DFT results

Crystal & System & Functional & Remark & Result \\
\hline
SnSSe stacked AbC AcB on a ZrSe$_2$ layer, its Se side down and S side up (Se-Sn-S) & site letters run upward, cations lowercase and anions uppercase, layers constrained to equal in-plane lattice constants & optB86b-vdW & not checked against measurements; sensitive to the choice of valence shells & interlayer spacing between the facing atomic planes 2.998 Å \\
bilayer of GaSe-type GaInTe2 (Te-Ga-In-Te from the bottom) on GaSe-type GaInTe2 (Te-In-Ga-Te from the bottom) in AbbA BaaB stacking & bottom-up stacking notation, uppercase anions & DFT-LDA & not checked against measurements & interlayer spacing between the facing atomic planes 3.266 Å; interlayer shear mode of rigid layers 12.8 cm-1; interlayer breathing mode of rigid layers 23.0 cm-1 \\
bilayer of GaSe-type Ga2SSe (Se-Ga-Ga-S from the bottom) on HfS2 in AbC AbbA stacking & site letters run upward, cations lowercase and anions uppercase, layers constrained to equal in-plane lattice constants & rev-vdW-DF2 & not checked against measurements; sensitive to the choice of valence shells & interlayer spacing between the facing atomic planes 3.077 Å \\
ZrS$_2$-supported HfSSe layer (S-Hf-Se bottom to top) in AbC AbC registry & site letters run upward, cations lowercase and anions uppercase, layers constrained to equal in-plane lattice constants & rev-vdW-DF2 & not checked against measurements; sensitive to the choice of valence shells & interlayer spacing between the facing atomic planes 2.930 Å \\
parallel bilayer GaS with AbbA BccB stacking & -4% equibiaxial strain, bottom-up stacking notation, uppercase anions & DFT-LDA & not checked against measurements & interlayer spacing between the facing atomic planes 3.080 Å; electrostatic potential step (vacuum above minus below) -23.0 mV; interlayer shear mode of rigid layers 15.2 cm-1; interlayer breathing mode of rigid layers 28.3 cm-1; mean electrostatic potential at the upper layer's atoms minus the lower's -22.6 mV \\
ZrS$_2$-supported PtSSe layer (Se-Pt-S bottom to top) in AbC AbC registry & site letters run upward, cations lowercase and anions uppercase, layers constrained to equal in-plane lattice constants & rev-vdW-DF2 & not checked against measurements; sensitive to the choice of valence shells & interlayer spacing between the facing atomic planes 2.892 Å \\
a bilayer of ZrSSe (Se-Zr-S from the bottom) on GaSe in AbbA BcA stacking & sites lettered from the bottom, anions in capitals, strained to a common lattice & optB86b-vdW & not checked against measurements; sensitive to the choice of valence shells & interlayer spacing between the facing atomic planes 3.103 Å \\
AbA–BcB stacking of bilayer MoSSe with its Se-Mo-S sheets in Se-to-Se contact & vertical pressure P$_z$ = 2 GPa, site labels in bottom-up order, uppercase anions & optB86b-vdW & not checked against measurements; sensitive to the choice of valence shells & interlayer spacing between the facing atomic planes 3.009 Å \\
heterobilayer of antiparallel GaSe-type AlS stacked on HfS$_2$ in the AbC AccA configuration & site letters run upward, cations lowercase and anions uppercase, layers constrained to equal in-plane lattice constants & optB86b-vdW & not checked against measurements & interlayer spacing between the facing atomic planes 3.064 Å; electrostatic potential step (vacuum above minus below) 53.6 mV; interlayer shear mode of rigid layers 18.7 cm-1; interlayer breathing mode of rigid layers 38.1 cm-1 \\
bilayer of GaSe-type GaInSe2 (Se-In-Ga-Se from the bottom) on SnSe2 in AbC AccA stacking & site letters run upward, cations lowercase and anions uppercase, layers constrained to equal in-plane lattice constants & rev-vdW-DF2 & not checked against measurements; sensitive to the choice of valence shells & interlayer spacing between the facing atomic planes 3.033 Å \\
bilayer of WSiGeN4 (N-Si-N-W-N-Ge-N from the bottom) in AbBcBbA BcCaCcB stacking & bottom-up stacking notation, uppercase anions & DFT-LDA & not checked against measurements & interlayer spacing between the facing atomic planes 2.949 Å; electrostatic potential step (vacuum above minus below) -878.3 mV; interlayer shear mode of rigid layers 13.2 cm-1; interlayer breathing mode of rigid layers 22.4 cm-1 \\
PtSSe stacked AbC AcB on a PtS$_2$ layer, its Se side down and S side up (Se-Pt-S) & site letters run upward, cations lowercase and anions uppercase, layers constrained to equal in-plane lattice constants & DFT-LDA & not checked against measurements & interlayer spacing between the facing atomic planes 2.661 Å; electrostatic potential step (vacuum above minus below) -336.7 mV; interlayer shear mode of rigid layers 23.5 cm-1; interlayer breathing mode of rigid layers 32.9 cm-1 \\
bilayer of α-In2Se3-type Al2Te3 (fourfold side down) on α-In2Se3-type Al2Te3 (fourfold side up) in AcBbA BaAcB stacking & bottom-up stacking notation, uppercase anions & optB86b-vdW & not checked against measurements; sensitive to the choice of valence shells & interlayer spacing between the facing atomic planes 3.518 Å \\
AbC AcB-stacked antiparallel heterobilayer of MgBr$_2$ on ZrSe$_2$ & site letters run upward, cations lowercase and anions uppercase, layers constrained to equal in-plane lattice constants & rev-vdW-DF2 & not checked against measurements; sensitive to the choice of valence shells & interlayer spacing between the facing atomic planes 3.171 Å \\
a bilayer of GaSe-type GaInSe2 (Se-Ga-In-Se from the bottom) on GaSe-type GaInSe2 (Se-In-Ga-Se from the bottom) in AbbA BaaB stacking & sites lettered from the bottom, anions in capitals & r2SCAN+rVV10 & not checked against measurements & interlayer spacing between the facing atomic planes 3.272 Å; interlayer breathing mode of rigid layers 24.0 cm-1 \\
a bilayer of GaSe-type In2SeTe (Se-In-In-Te from the bottom) in AbbA BaaB stacking & sites lettered from the bottom, anions in capitals & DFT-LDA & not checked against measurements & interlayer spacing between the facing atomic planes 3.051 Å; electrostatic potential step (vacuum above minus below) 450.3 mV; interlayer shear mode of rigid layers 12.0 cm-1; interlayer breathing mode of rigid layers 24.1 cm-1 \\